Simulation summary

We ran r2SCAN on tarbuttite (Zn2(PO4)(OH)) and found that its mean static relative permittivity ε_s is 7.9, its average polar optical phonon energy ħω_po is 58 meV and its mean energy of the phonon modes ⟨E_ph⟩ is 72 meV. When Cu2ScO4 (I41/a) is calculated with r2SCAN, the Cu-projected mean phonon frequency is 257 cm⁻¹, the Sc-projected mean phonon frequency is 242 cm⁻¹ and the O-projected mean phonon frequency is 455 cm⁻¹. When Ca3NbO6 (R-3) is calculated with r2SCAN, the formation enthalpy is -2.98 eV/atom. When p-type conduction in ZnSnSbP (Cc) is calculated with HSE06 + SOC, the thermoelectric power at 600 K and a carrier density of 1e+18 cm⁻³ is 474 μV/K, the thermoelectric power at 600 K and a carrier density of 1e+19 cm⁻³ is 283 μV/K, the thermoelectric power at 600 K and a carrier density of 1e+20 cm⁻³ is 138 μV/K and the thermoelectric power at 600 K and a carrier density of 1e+21 cm⁻³ is 61 μV/K. We ran r2SCAN on Ag2AuAlF6 (C2/m) and found that its isochoric specific heat capacity (298 K) is 0.383 J g⁻¹ K⁻¹. We ran HSE06 + SOC on ordered CuGaTe0.5S1.5 (C2) and found that its intrinsic thermopower along the most conductive direction at 900 K is -625 μV/K, its 900 K undoped thermopower along the axis of second-highest σ is -618 μV/K and its undoped Seebeck coefficient along the third-best conducting direction at 900 K is -611 μV/K. When calcioaravaipaite (Ca2PbAlF9) (calculated at 300 K) is calculated with r2SCAN+rVV10, the cutoff frequency for 50% of the phonon heat transport is 54 cm⁻¹ and the cutoff frequency for 90% of the phonon heat transport is 306 cm⁻¹. We ran r2SCAN and r2SCAN+rVV10 on MgBeSn2As4 (I-4) (remark: signs depend on the cell's orientation) and found that its ionic contribution to the Pockels coefficient r63 is 0.46 pm/V, its ionic contribution to the Pockels coefficient r41 is 0.83 pm/V, its ionic contribution to the Pockels coefficient r51 is -0.01 pm/V and its ionic contribution to the Pockels coefficient r13 is 0.07 pm/V. When ordered W0.5Mo0.5Se1.5S0.5 (P-6m2) is calculated with r2SCAN+rVV10, the root-mean-square displacement of sulfur along the c axis at 298 K is 0.071 Å and the r.m.s. amplitude of thermal vibration of S transverse to the c-axis at T = 298 K is 0.074 Å. We ran r2SCAN on NdZnSbO (P4/nmm) and found that its root-mean-square displacement of Nd along one axis at 0 K is 0.034 Å, its root-mean-square displacement of Zn along one axis at 0 K is 0.052 Å, its root-mean-square displacement of Sb along one axis at 0 K is 0.041 Å and its root-mean-square displacement of O along one axis at 0 K is 0.056 Å. We ran r2SCAN+U on CrSb3(PO4)6 (R3) and found that its root-mean-square displacement of Cr along one axis at 298 K is 0.065 Å, its root-mean-square displacement of Sb along one axis at 298 K is 0.060 Å, its root-mean-square displacement of P along one axis at 298 K is 0.066 Å and its root-mean-square displacement of O along one axis at 298 K is 0.099 Å. We ran r2SCAN + SOC on electrons in the conduction band of Sr3Y(BO3)3 (R-3) and found that its thermoelectric power at 900 K and a carrier density of 1e+18 cm⁻³ is -564 μV/K, its thermoelectric power at 900 K and a carrier density of 1e+19 cm⁻³ is -367 μV/K, its thermoelectric power at 900 K and a carrier density of 1e+20 cm⁻³ is -180 μV/K and its thermoelectric power at 900 K and a carrier density of 1e+21 cm⁻³ is -49 μV/K. We ran r2SCAN on FeGe4P4 (P1) (remark: signs depend on the cell's orientation) and found that its ionic contribution to the Pockels coefficient r22 is 0.53 pm/V, its ionic contribution to the Pockels coefficient r11 is 0.35 pm/V, its ionic contribution to the Pockels coefficient r33 is 0.21 pm/V, its ionic contribution to the Pockels coefficient r12 is 0.39 pm/V, its ionic contribution to the Pockels coefficient r32 is 0.44 pm/V and its ionic contribution to the Pockels coefficient r61 is 0.21 pm/V. We ran r2SCAN on FePS (Pmn21) (calculated at 600 K) and found that its cutoff frequency for 50% of the phonon heat transport is 164 cm⁻¹ and its cutoff frequency for 90% of the phonon heat transport is 283 cm⁻¹. When Na5AmO6 (C2/m) (calculated at 300 K) is calculated with r2SCAN, the cubic anharmonic force as a percentage of the harmonic force at classical thermal displacements is 17, the four-phonon percentage of the total scattering rate of heat-carrying phonons is 21 and the Wigner coherence term as a percentage of total κ_L is 12. We ran r2SCAN on PrRhGe3 (I4mm) and found that its λ_e-ph is 0.43, its partial λ of the lowest three phonon branches relative to λ_tot is 27 %, its superconducting transition temperature neglecting 4f magnetic moments is 0.41 K, its superconducting transition temperature from an anisotropic calculation without 4f moments is 0.48 K, its superconducting transition temperature from the McMillan equation without 4f moments is 0.48 K and its superconducting transition temperature from the Allen–Dynes equation without 4f moments is 0.49 K.